DFT results

1. FeSc3O6 (space group R3): r²SCAN+U net spin moment 0.0 μB per atom
2. Sm6Fe2Ga (space group Immm): r2SCAN meta-GGA (remark: 4f moments left out) net spin moment 0.0 μB per atom
3. ZnSb2Te4 (space group P-3m1): HSEsol net spin moment 0.0 μB per atom
4. SeO (space group P21): r²SCAN+rVV10 net spin moment 0.0 μB per atom